## UMgNaBr6 (P-31c)
r2SCAN+U results
electron effective mass: 4.00 m_e

## TaMo3Se2S6 (Pmm2)
r2SCAN+rVV10 results
states at Fermi level with spin-orbit coupling: 0.22 per eV per atom

## InNi3Mg2 (P63/mmc)
r2SCAN meta-GGA results
nearest neighbours (Ni–Ni): 2.36 Å
nearest neighbours (Ni–In): 2.54 Å
nearest neighbours (Mg–Mg): 2.86 Å

## Ga2PtSc2 (P4/mbm)
r2SCAN meta-GGA results
formation energy: -0.94 eV/atom